Computed values

Calculations on C_O in ordered Hf0.5Zr0.5O2 (Pc, No. 7) (on the O site with 2 Hf + 2 Zr neighbours at a mean 2.19 Å, and after taking an electron on the O site with 2 Hf + 2 Zr neighbours at a mean 2.19 Å, net spin 0 μB at charge +4 and 1 μB at charge +3, in a metastable form at charge +3) with DFT-HSE06 (remark: it has rearranged away from the named sites; the host also self-traps holes; such energies were too low in their lab check) yield a vertical transition energy for radiative hole capture, initial charge state +3 of 2.95 eV. Calculations on S_O-H_i in monoclinic HfO2 (P21/c, No. 14) (on the O site with 3 Hf neighbours at a mean 2.08 Å, net spin 0 μB at charge +1 and 1 μB at charge 0) with DD-r2SCAN (remark: one charge is never the lowest (negative U); the host also self-traps holes; such values missed their lab check) yield a vertical transition energy for radiative hole capture, initial charge state 0 of 4.81 eV. Calculations on Ir_Ti in rutile (TiO2) (net spin 1 μB at charge 0 and 0 μB at charge -1) with DD-r2SCAN (remark: depends on the cell's size; such values missed their lab check) yield a vertical optical emission energy, conduction band to defect, charge 0 before capture of 0.90 eV and a vertical absorption energy for exciting an electron from the defect at charge -1 to the conduction band of 2.17 eV. With HISS, we obtain for Sc on Al's site in alpha-Al2O3 (R-3c) (net spin 1 μB at charge +1 and 0 μB at charge 0) (remark: such values missed their lab check) a vertical optical emission energy, conduction band to defect, charge +1 before capture of 6.96 eV and a Franck-Condon photoionization energy for hole release from charge +1 of 2.48 eV. With DD-r2SCAN, we obtain for O_i in rutile SnO2 (net spin 1 μB at charge +1 and 0 μB at charge 0) (remark: such values missed their lab check) a vertical optical emission energy, conduction band to defect, charge +1 before capture of 0.74 eV and a Franck-Condon photoionization energy for hole release from charge +1 of 3.25 eV. Calculations on Zn_Al-v_N in w-AlN (net spin 0 μB at charge +2 and 1 μB at charge +1) with DFT-HSE06 (remark: such energies were too low in their lab check) yield a vertical optical emission energy, conduction band to defect, charge +2 before capture of 2.98 eV, a vertical absorption energy for exciting an electron from the defect at charge +1 to the conduction band of 5.34 eV, a vertical transition energy for radiative hole capture, initial charge state +1 of 0.26 eV and a Franck-Condon photoionization energy for hole release from charge +2 of 2.62 eV. With DD-r2SCAN, we obtain for Zr_i in m-ZrO2 (net spin 1 μB at charge +3 and 0 μB at charge +2) (remark: such values missed their lab check) a vertical optical emission energy, conduction band to defect, charge +3 before capture of 1.13 eV and a vertical absorption energy for exciting an electron from the defect at charge +2 to the conduction band of 2.69 eV. Calculations on S_O-Zr_Si in low quartz (SiO2) (net spin 1 μB at charge +3 and 0 μB at charge +2, in a metastable form at charge +3) with DFT-r2SCAN (remark: it has rearranged away from the named sites; an unsure charge correction; one charge would lose its carrier to a band; such energies were too low in their lab check) yield a vertical optical emission energy, conduction band to defect, charge +3 before capture of 5.90 eV and a Franck-Condon photoionization energy for hole release from charge +3 of 0.70 eV. Calculations on C_Ge-N_Ge in Ge-I (net spin 0 μB at charge -1 and 1 μB at charge -2, in a metastable form at charge -1) with DD-r2SCAN (remark: it has rearranged away from the named sites; one charge is never the lowest (negative U); depends on the cell's size; such values missed their lab check) yield a vertical optical emission energy, conduction band to defect, charge -1 before capture of 0.28 eV, a vertical absorption energy for exciting an electron from the defect at charge -2 to the conduction band of 0.39 eV, a vertical transition energy for radiative hole capture, initial charge state -2 of 0.31 eV and a Franck-Condon photoionization energy for hole release from charge -1 of 0.42 eV. With DFT-r2SCAN, we obtain for Mg on Si's site next to a vacancy of Si in 4H-SiC (P63mc) (on the quasi-cubic site of Si and the quasi-cubic site of Si, net spin 0 μB at charge 0 and 1 μB at charge -1, in a metastable form at charge -1) (remark: the same atoms are lower as another defect; the spin is unsure; may be a broken-symmetry spin state; such energies were too low in their lab check) a vertical optical emission energy, conduction band to defect, charge 0 before capture of 1.04 eV, a vertical absorption energy for exciting an electron from the defect at charge -1 to the conduction band of 1.70 eV, a vertical transition energy for radiative hole capture, initial charge state -1 of 0.91 eV and a Franck-Condon photoionization energy for hole release from charge 0 of 1.57 eV. With HISS, we obtain for C_Si-v_N in β-Si3N4 (on the N site with 3 Si neighbours at a mean 1.74 Å, net spin 1 μB at charge 0 and 0 μB at charge -1, in a metastable form at charge 0) (remark: such values missed their lab check) a vertical optical emission energy, conduction band to defect, charge 0 before capture of 1.36 eV, a vertical absorption energy for exciting an electron from the defect at charge -1 to the conduction band of 3.65 eV, a vertical transition energy for radiative hole capture, initial charge state -1 of 2.97 eV and a Franck-Condon photoionization energy for hole release from charge 0 of 5.27 eV.